First-principles data

| Crystal | Symmetry | Method | ΔEf [eV atom⁻¹] | experimental value |
|---|---|---|---|---|
| Cs2PtF5 | P4/mmm | r2SCAN | -2.32 | - |
| PbAl2(SeO3)4 | P1 | r2SCAN | -1.56 | - |
| Cs2Ac2IrO7 | R-3c, no. 167 | r2SCAN | -2.27 | - |
| Y3Ga12Al | P4/mmm, no. 123 | r2SCAN | -0.36 | - |
| C8H10Cl2O4Pb2 | P21/c | r²SCAN+rVV10 | -0.62 | - |
| Y3Pd12Ga | P4/mmm, no. 123 | r2SCAN | -0.77 | - |
| Cs4Au2BiSb | Amm2, no. 38 | r²SCAN+rVV10 | -0.58 | - |
| K4GeBr6 | P4/mnc, no. 128 | r²SCAN+rVV10 | -1.59 | - |
| SrU2S6 | P-31m, no. 162 | r²SCAN+rVV10 | -1.72 | - |
| La5Au4In | P4/mmm, no. 123 | r2SCAN | -0.80 | - |
| K2InBiO | P21/m, no. 11 | r²SCAN+rVV10 | -0.98 | - |
| Li2La3CmSb2O12 | P1, no. 1 | r2SCAN | -2.83 | - |
| YCu3O2(SeO3)2Cl | Pmmn, no. 59 | r²SCAN+U | -1.46 | - |
| ZnUSbO6 | P-31c, no. 163 | r²SCAN+U | -2.38 | - |
| K2NiPuO6 | I4/mmm, no. 139 | r²SCAN+U | -1.99 | - |
| ScPd6In | P4/mmm, no. 123 | r2SCAN | -0.68 | - |
| CuSeS | P2/m, no. 10 | r2SCAN | -0.14 | - |
| YHfIr | Pnma, no. 62 | r2SCAN | -0.85 | - |
| CaMg9Zn2 | I41/amd, no. 141 | r2SCAN | -0.07 | - |
| LaScGa2 | Amm2, no. 38 | r2SCAN | -0.62 | - |
| Ta2NbRu | Fm-3m, no. 225 | r2SCAN | -0.29 | - |
| AuSn2 | Pnnm, no. 58 | r2SCAN | -0.10 | AuSn2 (Pbca): formation enthalpy -10.14 kcal/mol (298.15 K) |
| Ca2PtGa7 | P-4m2, no. 115 | r2SCAN | -0.55 | - |
| Na2Li2NpO4 | C2/m, no. 12 | r²SCAN+U | -2.43 | - |
| CH5ClNO3PZn | P21/c, no. 14 | r²SCAN+rVV10 | -1.11 | - |
| Y4NiGa3 | Pmm2 | r2SCAN | -0.62 | - |
| AgPu4O12 | P-1, no. 2 | r²SCAN+U | -2.45 | - |
| RbK2CeCl6 | P21/c, no. 14 | r²SCAN+U | -2.43 | - |
| Yb2WO6 | P2/c, no. 13 | r2SCAN | -3.07 | - |
| ScCoAl4 | Cmcm, no. 63 | r2SCAN | -0.44 | - |
| Ba2GdUO6 | Fm-3m | r²SCAN+U | -3.53 | - |
| GdSeCl | Pmmn, no. 59 | r²SCAN+rVV10 | -2.36 | - |